{"formula": "amorphous Al2O3 surface bearing 7.2 OH groups per nm²", "case": "reaction AsH3 → AsH2* + H* (with the H going to the surface's O), 1.11 nm² cell, gas at 10 Pa", "xc": "transition-state theory on ωB97M-V//r2SCAN+rVV10", "remark": "r2SCAN+rVV10 missed its lab check on sticking probabilities; a lower path may exist; one patch of a glass that a learned potential made; the slab has a lower form", "Arrhenius activation energy Ea with the adsorbed state as initial state, T = 250 °C [eV]": 1.40, "log10 of the first-order rate constant for reaction of the adsorbed species, in s⁻¹, at 250 °C": -1.0, "common logarithm of the rate coefficient for the reverse process (per second) at 250 °C": 3.2, "log10 of the gross forward rate per site in s⁻¹ at 250 °C, not corrected for the reverse reaction": -8.8}
{"formula": "amorphous SiO2 with 4.1 OH per nm²", "case": "reaction [CH2O3S]H* + RuO4 → [CH2O3S]ORuO2(OH)* at a full inhibitor layer of methanesulfonic acid (bound by MeSO3H + OH* → CH3SO3* + H2O; 3.4 per nm²), less one molecule per cell,, 1.45 nm² cell, gas at 10 Pa", "xc": "transition-state theory on ωB97M-V//r2SCAN+rVV10", "remark": "not checked against measurements; an unconfirmed saddle; one patch of a glass that a learned potential made; the slab has a lower form; with estimated vibrations", "Arrhenius activation energy Ea with the adsorbed state as initial state, T = 250 °C [eV]": 1.41, "log10 of the first-order rate constant for reaction of the adsorbed species, in s⁻¹, at 250 °C": -2.0, "common logarithm of the rate coefficient for the reverse process (per second) at 250 °C": -15.5, "log10 of the reaction probability per impingement at T = 250 °C": -12.9}
{"formula": "bare TiN(100)", "case": "reaction RuCp2 → C10H9Ru* + H* (by C-H scission, with the H going to the surface's N; RuCp2 = bis(cyclopentadienyl)ruthenium) at a full inhibitor layer of pyridine (bound by pyridine → C5H4N* + ½ H2; 4.5 per nm²), 1.78 nm² cell, gas at 10 Pa", "xc": "transition-state theory on optB88-vdW//r2SCAN+rVV10", "remark": "not checked against measurements; from a constrained structure, not a true saddle; with estimated vibrations", "Arrhenius activation energy Ea with the adsorbed state as initial state, T = 250 °C [eV]": 4.04, "log10 of the first-order rate constant for reaction of the adsorbed species, in s⁻¹, at 250 °C": -26.2, "log10 of the reaction probability per impingement at T = 250 °C": -36.4}
{"formula": "bare (111) face of copper", "case": "reaction [C6H5N]H* + SiH3(NiPr2) → [C6H5N]SiH3* + HNiPr2 (SiH3(NiPr2) = (diisopropylamino)silane) at a full inhibitor layer of aniline (bound by aniline → C6H6N* + ½ H2; 5.4 per nm²), less one molecule per cell,, 1.48 nm² cell, gas at 10 Pa", "xc": "transition-state theory on rev-vdW-DF2//r2SCAN+rVV10", "remark": "not checked against measurements; a higher saddle may lie on the way; an unconfirmed saddle; other bonds change too; with estimated vibrations", "Arrhenius activation energy Ea with the adsorbed state as initial state, T = 250 °C [eV]": 1.76, "log10 of the first-order rate constant for reaction of the adsorbed species, in s⁻¹, at 250 °C": -4.6, "common logarithm of the rate coefficient for the reverse process (per second) at 250 °C": 9.0, "log10 of the reaction probability per impingement at T = 250 °C": -19.7}
{"formula": "amorphous HfO2 with 6.7 OH per nm²", "case": "reaction [C4H10N]* + HfCp(NMe2)3 → NMe2* + [C4H10N]Hf(C5H5)(NMe2)2 (HfCp(NMe2)3 = (cyclopentadienyl)tris(dimethylamido)hafnium) at a full inhibitor layer of butylamine (bound by BuNH2 + OH* → C4H10N* + H2O; 4.2 per nm²), less one molecule per cell,, 1.19 nm² cell, gas at 10 Pa", "xc": "transition-state theory on rev-vdW-DF2//r2SCAN+rVV10", "remark": "not checked against measurements; from a constrained structure, not a true saddle; one patch of a glass that a learned potential made; the constraint may raise the top; with estimated vibrations", "Arrhenius activation energy Ea with the adsorbed state as initial state, T = 250 °C [eV]": 1.46, "log10 of the first-order rate constant for reaction of the adsorbed species, in s⁻¹, at 250 °C": -6.0, "log10 of the reaction probability per impingement at T = 250 °C": -19.2}
{"formula": "chlorine-passivated Si0.5Ge0.5(100)-(2×1) surface with a single Cl on every dimer atom", "case": "reaction Cl* + SiH3Me → H* + SiH2MeCl (SiH3Me = methylsilane), 1.22 nm² cell, gas at 10 Pa", "xc": "transition-state theory on optB88-vdW//r2SCAN+rVV10", "remark": "r2SCAN+rVV10 missed its lab check on sticking probabilities; one random arrangement of the alloy", "Arrhenius activation energy Ea with the adsorbed state as initial state, T = 250 °C [eV]": 1.12, "log10 of the first-order rate constant for reaction of the adsorbed species, in s⁻¹, at 250 °C": 0.2, "common logarithm of the rate coefficient for the reverse process (per second) at 250 °C": 0.8, "log10 of the reaction probability per impingement at T = 250 °C": -12.7}
{"formula": "bare (110) face of molybdenum", "case": "reaction [C2H5O]* + Mo(NtBu)2(NMe2)2 → NMe2* + [C2H5O]Mo(NtBu)2(NMe2) (Mo(NtBu)2(NMe2)2 = bis(tert-butylimido)bis(dimethylamido)molybdenum) at a full inhibitor layer of ethanol (bound by EtOH → C2H5O* + ½ H2; 5.9 per nm²), 1.54 nm² cell, gas at 10 Pa", "xc": "transition-state theory on rev-vdW-DF2//r2SCAN+rVV10", "remark": "not checked against measurements; from a constrained structure, not a true saddle; with estimated vibrations", "Arrhenius activation energy Ea with the adsorbed state as initial state, T = 250 °C [eV]": 1.84, "log10 of the first-order rate constant for reaction of the adsorbed species, in s⁻¹, at 250 °C": -8.2, "common logarithm of the rate coefficient for the reverse process (per second) at 250 °C": 4.9, "log10 of the reaction probability per impingement at T = 250 °C": -22.8}
{"formula": "amorphous Si3N4, surface groups: 4.3 NH2/nm² + 4.3 NH/nm²", "case": "reaction [C5H7O2]* + Ru(dmbd)(CO)3 → [C5H7O2]Ru(dmbd)(CO)2* + CO (Ru(dmbd)(CO)3 = tricarbonyl(2,3-dimethylbutadiene)ruthenium) at a full inhibitor layer of acetylacetone (enol) (bound by Hacac + NH2* → C5H7O2* + NH3; 3.4 per nm²), less one molecule per cell,, 1.16 nm² cell, gas at 10 Pa", "xc": "transition-state theory on rev-vdW-DF2//r2SCAN+rVV10", "remark": "not checked against measurements; an unconfirmed saddle; its edge-sharing tetrahedra may be unusually reactive; one patch of a glass that a learned potential made; the slab has a lower form; with estimated vibrations", "Arrhenius activation energy Ea with the adsorbed state as initial state, T = 250 °C [eV]": 1.85, "log10 of the first-order rate constant for reaction of the adsorbed species, in s⁻¹, at 250 °C": -3.6, "common logarithm of the rate coefficient for the reverse process (per second) at 250 °C": 7.9, "log10 of the reaction probability per impingement at T = 250 °C": -16.3}
{"formula": "bare (111) face of platinum", "case": "reaction Ru(dmbd)(CO)3 → C9H9O3Ru* + H* (by C-H scission; Ru(dmbd)(CO)3 = tricarbonyl(2,3-dimethylbutadiene)ruthenium), 1.07 nm² cell, gas at 10 Pa", "xc": "transition-state theory on optB88-vdW//r2SCAN+rVV10", "remark": "r2SCAN+rVV10 missed its lab check on sticking probabilities; its electronic state is in doubt; the adsorbed molecule has a nearly broken bond; with estimated vibrations", "Arrhenius activation energy Ea with the adsorbed state as initial state, T = 250 °C [eV]": 0.62, "log10 of the first-order rate constant for reaction of the adsorbed species, in s⁻¹, at 250 °C": 7.0}
{"formula": "amorphous TiO2 with 4.1 OH per nm²", "case": "reaction O-H* + Ru(tmm)(CO)3 → O-Ru(CO)3(tmm·H)* (Ru(tmm)(CO)3 = tricarbonyl(trimethylenemethane)ruthenium) at a full inhibitor layer of ethanol (bound by EtOH + OH* → C2H5O* + H2O; 4.1 per nm²), less one molecule per cell,, 1.46 nm² cell, gas at 10 Pa", "xc": "transition-state theory on optB88-vdW//r2SCAN+rVV10", "remark": "not checked against measurements; one patch of a glass that a learned potential made; with estimated vibrations", "Arrhenius activation energy Ea with the adsorbed state as initial state, T = 250 °C [eV]": 1.26, "log10 of the first-order rate constant for reaction of the adsorbed species, in s⁻¹, at 250 °C": 0.4, "common logarithm of the rate coefficient for the reverse process (per second) at 250 °C": 2.7, "log10 of the gross forward rate per site in s⁻¹ at 250 °C, not corrected for the reverse reaction": -6.3}
{"formula": "bare (110) face of tungsten", "case": "reaction Mo(cht)(CO)3 → C10H7MoO3* + H* (by C-H scission; Mo(cht)(CO)3 = tricarbonyl(cycloheptatriene)molybdenum) at a full inhibitor layer of acetylacetone (enol) (bound by Hacac → C5H7O2* + ½ H2; 2.7 per nm²), less one molecule per cell,, 1.48 nm² cell, gas at 10 Pa", "xc": "transition-state theory on r2SCAN+rVV10", "remark": "not checked against measurements; with estimated vibrations", "Arrhenius activation energy Ea with the adsorbed state as initial state, T = 250 °C [eV]": 0.50, "lg(A/s⁻¹) for the forward reaction of the adsorbed reactant, T = 250 °C": 13.1, "log10 of the first-order rate constant for reaction of the adsorbed species, in s⁻¹, at 250 °C": 8.3, "common logarithm of the rate coefficient for the reverse process (per second) at 250 °C": 6.4, "log10 of the reaction probability per impingement at T = 250 °C": 0.0}
{"formula": "non-crystalline RuO2 skin on Ru(0001) carrying 3.8 OH groups per nm² (native oxide of ruthenium, modelled)", "case": "reaction O-H* + HfCl4 → O-HfCl3* + HCl at a full inhibitor layer of acetic acid (bound by AcOH + OH* → C2H3O2* + H2O; 3.8 per nm²), less one molecule per cell,, 1.57 nm² cell, gas at 10 Pa", "xc": "transition-state theory on optB88-vdW//r2SCAN+rVV10", "remark": "not checked against measurements; from a constrained structure, not a true saddle; its electronic state is in doubt; one patch of a glass that a learned potential made; the reference layer relaxed to a lower form; the true top may be higher; with estimated vibrations", "Arrhenius activation energy Ea with the adsorbed state as initial state, T = 250 °C [eV]": 0.52, "log10 of the first-order rate constant for reaction of the adsorbed species, in s⁻¹, at 250 °C": 8.1, "log10 of the reaction probability per impingement at T = 250 °C": 0.0}